First-principles data

formula & system & method & imaginary frequency magnitude [cm-1] & Hirshfeld charge of the first reactant fragment [e] \\
\hline
the transition state of the gas-phase protolysis TaBr2F3 + HF → TaBrF4 + HBr & singlet path & ωB97X-D3(BJ) & 675 & 0.03 \\